Calculations on Ge1 O4 Sn1 in I$\bar{4}$m2 (+1% biaxial strain in the (001) plane) with DFT (r2SCAN) yield a lowest optical phonon at the zone centre (negative if imaginary) of 139.0 cm⁻¹, a mean lattice thermal conductivity at 300 K of 12.32 W/(m K), a lattice thermal conductivity across the c axis at 300 K of 12.98 W/(m K), a lattice thermal conductivity along the c axis at 300 K of 11.01 W/(m K) and a mean lattice thermal conductivity at 300 K with a single isotope of each element of 12.48 W/(m K). Calculations on cubic perovskite BaMoO$_3$ with DFT (PBEsol) yield a volume of 13 Å³ per atom. With vdW-DF2, we obtain for Ba1 Ge1 Pd1 Si2 in Fmm2 a volume of 23 Å³ per atom. Calculations on Pd5Sn7 in I4mm with optB88-vdW (remark: doubtful: it includes the strain energy of another functional's geometry) yield a formation energy of -0.4 eV per atom. Calculations on MnFeZn4 in P4/mmm (-0.8% uniaxial strain along [100]) with DFT (r2SCAN) yield a volume of 14 Å³ per atom. Calculations on La2SeO5 in Aem2 (at 2 GPa) with hybrid DFT (HSE06) yield a calculated smallest direct gap of 4.815 eV. Calculations on Hg1 Mg1 Te2 in Pmn2$_1$ (on the lattice of MgCdTe2) with hybrid DFT (HSE06) yield a calculated smallest direct gap of 1.299 eV. Calculations on Al5 As2 Sb3 in I$\bar{4}$m2 (-2% biaxial strain in the (001) plane) with MS0 yield a volume of 26 Å³ per atom.